{"compound": "B at the [0001]-tilt Σ7 (21-30) symmetric grain boundary in hcp Ru", "system": "interstitial solute, N/A = 3.28 nm⁻²", "method": "LAK + Landauer transport", "remark": "the same calculation in r2SCAN missed its lab check on pure metals' clean boundaries; the solute changed the boundary's structure; may not be converged", "solute contribution to the specific grain boundary resistance [fΩ m²]": 0.162, "area-specific resistance [fΩ m²]": 0.741, "mean electron reflectance [%]": 52.1, "Landauer conductance per unit cross-sectional area [×10¹⁵ S/m²]": 0.7026}
{"compound": "C at the Σ11 (113)[1-10] symmetric tilt grain boundary in fcc Cu", "system": "interstitial, 4.72 solute atoms per nm²", "method": "PBEsol + Landauer transport", "remark": "the same calculation in r2SCAN missed its lab check on pure metals' clean boundaries", "solute contribution to the specific grain boundary resistance [fΩ m²]": 0.452, "area-specific resistance [fΩ m²]": 0.516, "mean electron reflectance [%]": 37.0, "Landauer conductance per unit cross-sectional area [×10¹⁵ S/m²]": 0.7158}
{"compound": "N at the Σ5 (310)[001] symmetric tilt grain boundary in fcc Rh", "system": "interstitial, 4.38 solute atoms per nm²", "method": "PBEsol + Landauer transport", "remark": "the same calculation in r2SCAN missed its lab check on pure metals' clean boundaries; may not be converged", "solute contribution to the specific grain boundary resistance [fΩ m²]": 0.088, "area-specific resistance [fΩ m²]": 0.631, "mean electron reflectance [%]": 59.7, "Landauer conductance per unit cross-sectional area [×10¹⁵ S/m²]": 0.9467}
{"compound": "O at the asymmetric 33.6° grain boundary (-2 -13 5)/(-3 -3 2) (Σ33) in bcc Mo", "system": "lowest-lying configuration found, 5.73 solute atoms nm⁻²", "method": "PBEsol + Landauer transport", "remark": "the same calculation in r2SCAN missed its lab check on pure metals' clean boundaries; a lower structure may exist", "solute contribution to the specific grain boundary resistance [fΩ m²]": 0.278, "area-specific resistance [fΩ m²]": 1.09, "mean reflection coefficient for electrons arriving from the (-2 -13 5) grain [%]": 58.1, "mean reflection coefficient for electrons arriving from the (-3 -3 2) grain [%]": 57.4, "Landauer conductance per unit cross-sectional area [×10¹⁵ S/m²]": 0.5297}
{"compound": "Cl substituting for Ni at the Σ5 (310)[001] symmetric tilt grain boundary in CsCl-type NiAl", "system": "3.86 solute atoms per nm²", "method": "PBEsol + Landauer transport", "remark": "the same calculation in r2SCAN missed its lab check on pure metals' clean boundaries; the solute changed the boundary's structure", "solute contribution to the specific grain boundary resistance [fΩ m²]": 0.486, "area-specific resistance [fΩ m²]": 1.04, "mean electron reflectance [%]": 51.2, "Landauer conductance per unit cross-sectional area [×10¹⁵ S/m²]": 0.4912}
{"compound": "B interstitial at the Σ5 (210)[001] symmetric tilt GB of CsCl-structured RuAl", "system": "solute coverage of 2.51 nm⁻²", "method": "PBEsol + Landauer transport", "remark": "the same calculation in r2SCAN missed its lab check on pure metals' clean boundaries; the solute changed the boundary's structure; may not be converged", "solute contribution to the specific grain boundary resistance [fΩ m²]": -0.18, "area-specific resistance [fΩ m²]": 1.52, "mean electron reflectance [%]": 67.1, "Landauer conductance per unit cross-sectional area [×10¹⁵ S/m²]": 0.4408}
{"compound": "Cl at the symmetric Σ11 (113)[1-10] tilt GB in face-centered cubic Ir", "system": "Ir-site substitution, solute areal density 1.17 nm⁻²", "method": "PBEsol + Landauer transport", "remark": "the same calculation in r2SCAN missed its lab check on pure metals' clean boundaries; may not be converged", "solute contribution to the specific grain boundary resistance [fΩ m²]": 0.064, "area-specific resistance [fΩ m²]": 0.343, "mean electron reflectance [%]": 41.3, "Landauer conductance per unit cross-sectional area [×10¹⁵ S/m²]": 1.204}